First-principles data

Ac3Co2NbO9 (space group P21/c), temperature: 300; r2SCAN+U; 4-phonon to total scattering rate ratio τ_4ph⁻¹/τ_tot⁻¹ for heat-carrying modes (phonon BTE, r2SCAN+U, 300 K) 7.6 %; r2SCAN+U BTE phonon MFP at 50% thermal conductivity accumulation at room temperature 45.3 nm
tetragonal LaCoBN (space group P4/nmm); r²SCAN; bulk modulus B_0 172 GPa
hexagonal Zr2V3Al intermetallic (space group P63/mmc); r²SCAN; bulk modulus B_0 108 GPa
orthorhombic chromium zirconium vanadium oxide (CrZrV2O6) (space group Ibca); Boltzmann equation in r2SCAN (remark: without scattering by spins); r2SCAN Boltzmann-transport lattice thermal conductivity anisotropy (highest/lowest direction) at room temperature 1.14; lattice thermal conductivity along the least conductive direction at room temperature (BTE, r2SCAN) 5.25 W m-1 K-1; isotropic average of the lattice thermal conductivity tensor at room temperature (Boltzmann transport, r2SCAN meta-GGA) 5.53 W m-1 K-1
trigonal calcium osmium oxide (CaOs2O6) (space group P-31m), temperature: 300, grain: 50; Boltzmann equation in PET-MAD, on a structure that the potential relaxed and DFT didn't; average κ_L at room temperature (MLIP, BTE) 6.70 W m-1 K-1; κ_L along the highest-κ_L direction (BTE, MLIP, 300 K) 8.55 W m-1 K-1; κ_L along the lowest-κ direction at room temperature (MLIP, BTE) 3.00 W m-1 K-1; κ_L,max/κ_L,min at room temperature (MLIP, BTE) 2.85; mean lattice contribution to the thermal conductivity at room temperature with all elements monoisotopic (Boltzmann equation, machine-learnt potential) 6.75 W m-1 K-1; average phonon linewidth-to-frequency ratio at room temperature from the Boltzmann transport equation with a machine-learned interatomic potential 1.75 %
(0001)-oriented MgSiO3 ilmenite surface; r²SCAN; E_vac − E_VBM 5.20 eV
monoclinic rubidium titanium molybdenum oxide (Rb2TiMo3O12) (space group C2); r²SCAN; formation energy -2.37 eV per atom
chalcopyrite MgSiAs2 (space group I-42d); r²SCAN; density 3.59 g/cm3; energy above the convex hull of competing phases -21 meV per atom; cohesive energy (E_coh) 3.45 eV per atom